First-principles data

PBEsol+D3(BJ) gives a neutral vacancy on the arsenic sublattice (VAs) (site 1 of 2) in Ga<sub>6</sub>NP<sub>3</sub>As<sub>2</sub> in Pm (supercell of 24 atoms) (remark: doubtful) a cell spin magnetic moment of 0.102 μB and a highest spin magnetic moment among all atomic sites of 0.009 μB. DFT-LDA gives a substitutional iridium impurity at the silver site (IrAg) in silver carbonate in P2<sub>1</sub>/m (Ir doping level: 25%) (remark: doubtful) a cell spin magnetic moment of 0.465 μB and a highest spin magnetic moment among all atomic sites of 0.365 μB. optB88-vdW gives a substitutional silver impurity at the indium site (Ag<sub>In</sub>) (site 2 of 2) in indium vanadate-I (sublattice concentration 1/4) a cell spin magnetic moment of 2 μB and a highest spin magnetic moment among all atomic sites of 0.680 μB. rVV10 gives As substituting for Se (site 3 of 3) in Ge2SSe3 in Cm (16.7% As) a cell spin magnetic moment of 1 μB and a highest spin magnetic moment among all atomic sites of 0.391 μB. r2SCAN meta-GGA gives Mn substituting for Ag (site 1 of 2) in Ag2TeS3 in Cc (1 in 12) a cell spin magnetic moment of 4 μB and a highest spin magnetic moment among all atomic sites of 4.224 μB. DFT (PBEsol) gives a substitutional fluorine impurity at the nitrogen site (FN) in pyrite-type platinum pernitride (sublattice concentration 1/16) (remark: doubtful: the moment doesn't fit the electron count, so bands are partly filled on this k-mesh) a cell spin magnetic moment of 1.029 μB and a highest spin magnetic moment among all atomic sites of 0.585 μB. DFT (PBEsol) gives a substitutional iridium impurity at the nickel site (IrNi) in ilmenite-type nickel titanate (sublattice concentration 1/8) a cell spin magnetic moment of 13 μB and a highest spin magnetic moment among all atomic sites of 1.424 μB. r2SCAN meta-GGA predicts that a substitutional silver impurity at the germanium site (AgGe) in thortveitite-type scandium pyrogermanate in C2/m (sublattice concentration 1/6) has a cell spin magnetic moment of 1 μB and a highest spin magnetic moment among all atomic sites of 0.592 μB. r2SCAN meta-GGA gives Sn substituting for Ir in FeIr3 in Pm-3m (1 in 24) (remark: doubtful) a cell spin magnetic moment of 30.46 μB. r2SCAN+D4 predicts that a substitutional nitrogen impurity at the oxygen site (NO) (2-fold site) in BaO<sub>8</sub>Cl<sub>2</sub> in Fddd (sublattice concentration 1/32) has a cell spin magnetic moment of 1 μB and a highest spin magnetic moment among all atomic sites of 0.487 μB. r2SCAN meta-GGA predicts that a substitutional rhenium impurity at the strontium site (ReSr) in strontium stannate in Imma (sublattice concentration 1/8) (remark: doubtful: the moment doesn't fit the electron count, so bands are partly filled on this k-mesh) has a cell spin magnetic moment of 3.963 μB and a highest spin magnetic moment among all atomic sites of 2.233 μB. PBEsol+D3(BJ) predicts that a neutral vacancy on the indium sublattice (VIn) in ordered In<sub>0.25</sub>Al<sub>0.75</sub>P<sub>0.75</sub>As<sub>0.25</sub> in R3m (supercell of 32 atoms) (remark: doubtful: the moment doesn't fit the electron count, so bands are partly filled on this k-mesh) has a cell spin magnetic moment of 0.778 μB and a highest spin magnetic moment among all atomic sites of 0.212 μB. r2SCAN+D3(BJ) predicts that a neutral vacancy on the vanadium sublattice (v<sub>V</sub>) (8-fold site) in trivanadium heptoxide in Pmmn (supercell of 40 atoms) has a cell spin magnetic moment of 1 μB. PBEsol+D3 predicts that a neutral vacancy on the fluorine sublattice (VF) in lithium fluoride in I4/mmm (32-atom simulation cell, -1.6% equibiaxial strain parallel to (001)) has a cell spin magnetic moment of 1 μB and a highest spin magnetic moment among all atomic sites of 0.116 μB. DFT (PBEsol) gives a neutral Cu vacancy in FrCuCl3 in C2/c (30-atom cell) a cell spin magnetic moment of 3 μB and a highest spin magnetic moment among all atomic sites of 0.463 μB. DD-r2SCANH gives Mo substituting for Mg in antifluorite Mg2Ge in Fm-3m (1 in 32) a cell spin magnetic moment of 4 μB. revTPSS gives Be substituting for Si (site 2 of 3) in open-framework Si (Si24) in Cmcm (1.67% Be) a cell spin magnetic moment of 0.000 μB and a highest spin magnetic moment among all atomic sites of 0.000 μB. r2SCAN meta-GGA gives a neutral native selenium interstitial (Se<sub>i</sub>) in cesium hexachloroselenate in Fm-3m (supercell of 36 atoms) (remark: doubtful) a cell spin magnetic moment of 0.250 μB and a highest spin magnetic moment among all atomic sites of 0.047 μB. AM05 predicts that a substitutional tin impurity at the phosphorus site (SnP) (3-fold site) in BaP<sub>3</sub> in C2/m (sublattice concentration 1/24) (remark: doubtful) has a cell spin magnetic moment of 0.302 μB and a highest spin magnetic moment among all atomic sites of 0.044 μB. BEEF-vdW gives a substitutional phosphorus impurity at the sulfur site (PS) (next to 2 Be) in BeHgZnS<sub>3</sub> in Imm2 (sublattice concentration 1/15) a cell spin magnetic moment of 0.999 μB and a highest spin magnetic moment among all atomic sites of 0.200 μB. r2SCAN meta-GGA predicts that a substitutional bismuth impurity at the silicon site (BiSi) in Ti<sub>3</sub>SiO<sub>8</sub> in P2/m (sublattice concentration 1/4) has a cell spin magnetic moment of 1 μB and a highest spin magnetic moment among all atomic sites of 0.154 μB. DFT (PBEsol) predicts that a substitutional cobalt impurity at the copper site (CoCu) in stannite CZTSe (sublattice concentration 1/8) (remark: doubtful: the moment doesn't fit the electron count, so bands are partly filled on this k-mesh) has a cell spin magnetic moment of 2.37 μB and a highest spin magnetic moment among all atomic sites of 1.804 μB. DFT (PBEsol) gives a substitutional sodium impurity at the magnesium site (NaMg) in Mg<sub>2</sub>GaSbN<sub>4</sub> in Pmn2<sub>1</sub> (sublattice concentration 1/8) a cell spin magnetic moment of 1 μB and a highest spin magnetic moment among all atomic sites of 0.243 μB. r2SCAN+D4 predicts that a substitutional sulfur impurity at the carbon site (SC) (6-fold site) in Al<sub>6</sub>C<sub>3</sub>N<sub>2</sub> in R-3m (sublattice concentration 1/12) (remark: doubtful) has a cell spin magnetic moment of 0.444 μB and a highest spin magnetic moment among all atomic sites of 0.018 μB.